Ga6Al2N5As3 [P1, no. 1], neutral Ga_Al (next to 4 N), calculated in a cell of 32 atoms by r2SCAN+SOC => density of states within about 0.4 eV of the Fermi level 0.043 states/eV per atom
MnAu2Al [P63/mmc] by HISS => density of states within about 0.4 eV of the Fermi level 0.191 states/eV per atom, spin polarisation near the Fermi level 12.27 %, largest spin moment on one atom 4.641 μB
Ti4Al3 [P63/m] by LDA => density of states within about 0.4 eV of the Fermi level 0.794 states/eV per atom
Ta2NbIr [P42/mmc, no. 131], Pt_Ir, 1 out of 8 by v2-sregTM => density of states within about 0.4 eV of the Fermi level 0.674 states/eV per atom
TaSiGe [Fmm2, no. 42] by LDA => density of states within about 0.4 eV of the Fermi level 0.286 states/eV per atom
Hf2PtAl2 [P4/mbm] by r²SCAN => density of states within about 0.4 eV of the Fermi level 0.354 states/eV per atom
TaAl [P63/mmc, no. 194], neutral Ta_Al, calculated in a cell of 36 atoms by HSE => density of states within about 0.4 eV of the Fermi level 0.367 states/eV per atom
AuCu3Al2 [C2/c, no. 15], Pt_Au, 1 out of 8 by r²SCAN => density of states within about 0.4 eV of the Fermi level 0.201 states/eV per atom